Simulation summary

gaseous Mg(OMe)2⁺, doublet, cation of: dimethoxomagnesium / ωB97X-D3(BJ) / shortest central atom–ligand distance d(Mg–O): 1.717 Å / longest Mg–O distance from the central atom to a ligand: 1.965 Å / angle between two Mg–O bonds: 178 deg